{"formula": "gaseous BH3(AsH3)", "case": "name: (arsine)trihydridoboron", "xc": "ωB97M-V//ωB97X-D3(BJ)", "contribution of arsenic 4p atomic orbitals to the molecular orbital holding the excess electron in the dissociated anion [%]": 71, "contribution of boron 2p atomic orbitals to the molecular orbital holding the excess electron in the dissociated anion [%]": 14, "contribution of hydrogen 1s atomic orbitals to the molecular orbital holding the excess electron in the dissociated anion [%]": 12, "RMS radius of the excess-electron orbital in the fragmented anion [Å]": 2.1}
{"formula": "one K atom on free-standing monolayer h-BN with a single B vacancy whose 3 rim atoms are replaced by O", "xc": "HSE06+rVV10 on r2SCAN+rVV10 geometries", "remark": "not checked against measurements", "out-of-plane migration barrier through the layer from the landing site [eV]": 6.41}
{"formula": "tin-doped tetragonal HfO2 (P42/nmc) with 3.12% of cation sites taken by Sn and 1.56% of O sites empty without charge compensation", "case": "zero external stress, random alloy modelled by one Hf31SnO63 SQS", "xc": "r2SCAN+rVV10", "remark": "not checked against measurements", "smallest pseudocubic lattice constant [Å]": 5.052, "intermediate pseudocubic lattice constant [Å]": 5.052, "longest cell edge in the pseudocubic setting [Å]": 5.185}
{"formula": "titanium (Ti)", "sg": "#194", "case": "Co impurity", "xc": "PBEsol on r2SCAN geometries", "remark": "the same calculation in r2SCAN missed its lab check on differences between solutes; this route is in doubt", "equilibrium vacancy-mechanism diffusion activation energy Q, measured from its lowest-energy site [eV]": 2.83}
{"formula": "a-Si3N4 with 4.3 NH2/nm² and 4.3 NH/nm²", "case": "bis(ethylcyclopentadienyl)ruthenium adsorbed on a full inhibitor layer of acetylacetone (enol) (bound by Hacac + NH2* → C5H7O2* + NH3; 3.4 per nm²), less one molecule per cell,, surface cell area 1.16 nm², p = 10 Pa", "xc": "transition-state theory on rev-vdW-DF2//r2SCAN+rVV10", "remark": "not checked against measurements; one patch of a glass that a learned potential made; the slab has a lower form; with estimated vibrations", "log10 of the equilibrium fractional coverage by the intact molecule at 250 °C, ignoring reactions": -7.9}
{"formula": "single tantalum atom substituted into the ruthenium lattice 4.6 Å beneath the (10-10) face", "xc": "rev-vdW-DF2", "Ta z-coordinate relative to the top atoms of the clean slab (positive towards vacuum) [Å]": -4.57, "Ta displacement from the ideal lattice site [Å]": 0.02, "distance between Ta and the closest Ru atom [Å]": 2.68, "Ta Bader charge [e]": 1.23, "Δr_max (host atoms) [Å]": 0.06}
{"formula": "gaseous CrO3", "case": "name: chromium trioxide", "xc": "binary-encounter-Bethe (BEB) theory on Hartree-Fock orbitals with an ωB97M-V threshold", "remark": "not checked against measurements; its ionization threshold is unsure; Hartree-Fock's electronic state may differ from DFT's", "ionization rate constant Kiz for Maxwellian electrons at Te = 2 eV [m³/s]": 3.9e-17, "ionization rate constant Kiz for Maxwellian electrons at Te = 3 eV [m³/s]": 4.9e-16, "ionization rate constant Kiz for Maxwellian electrons at Te = 5 eV [m³/s]": 4.6e-15, "ionization rate constant Kiz for Maxwellian electrons at Te = 10 eV [m³/s]": 3.2e-14}
{"formula": "porous organosilicate glass (SiCOH) with two methyl groups to three Si (modelled as Si27C18O45H54)", "case": "reaction Si-CH3 + NH3 → Si-NH2 + CH4 of one molecule with one Si-CH3 bond, at one 1.83 Å bond picked as typical, with the attacked Si bonded to 3 O and 1 C, and the leaving C to 3 H and 1 Si at angles of 110°, 110° and 112° to the bond, with the molecule beside it, before it reacts", "xc": "r2SCAN+rVV10", "remark": "the glass is a bond-switching model", "distance between the attacked Si and the leaving C [Å]": 1.83, "internuclear distance r between the attacked silicon and the nitrogen of the attacking molecule [Å]": 4.31, "d(N_molecule–H_transferred) [Å]": 1.02, "distance between the leaving C and the transferred H [Å]": 4.41}
{"formula": "clean Mo(110)", "case": "tricarbonyl(trimethylenemethane)ruthenium adsorbed on a full inhibitor layer of bis(dimethylamino)dimethylsilane (bound by SiMe2(NMe2)2 → SiC6H17N2* + ½ H2; 2.0 per nm²), 1.54 nm² surface unit cell", "xc": "r2SCAN+rVV10", "remark": "not checked against measurements; it binds more strongly between the inhibitors", "molecular ΔE_ads (negative for binding) [eV]": -0.48}
{"formula": "the reaction CH3NC(CH3)NC* → CH3CNCH3* + CN* on Cu(111)", "xc": "optB88-vdW//rev-vdW-DF2", "remark": "the same calculation in rev-vdW-DF2 missed its lab check", "forward barrier Ea,fwd, referenced to the adsorbed reactant [eV]": 1.34}
{"formula": "aqueous cleavage of the Si-O bond of Si(CH2NH2)(OH)2-OSiH3 (a cluster model of a low-k film or a silane's monolayer) by acid hydrolysis with H3O⁺", "case": "with 3 extra explicit water molecules and 1 M etchant, via an associative route", "xc": "ωB97M-V/SMD//B3LYP-D4", "remark": "this method missed its lab check", "Eel(reactant complex) − Eel(separated reactants) [kJ/mol]": -128.9, "electronic energy of the first saddle point (Si–O bond making with 2 H transfers) relative to the separated-reactant asymptote [kJ/mol]": -66.6, "ΔEel(separated reactants → intermediate adduct) [kJ/mol]": -70.2, "electronic energy of TS2 (Si-O bond cleavage and H transfer) relative to the separated reactants [kJ/mol]": -62.2, "electronic energy change from the isolated reactants to the product complex [kJ/mol]": -112.4}
{"formula": "indium antimonide-I", "case": "interstitial F atom (F_i)", "xc": "r2SCAN+rVV10 with HSE06 band edges + a hydrogenic model with r2SCAN's band mass", "remark": "an unsure finite-size correction; a lower state may be missing; spin-orbit coupling matters here, and is left out; this method missed its lab check", "E(0/1-) - E_VBM [eV]": 0.02, "E_CBM - E(0/1-) [eV]": 0.34}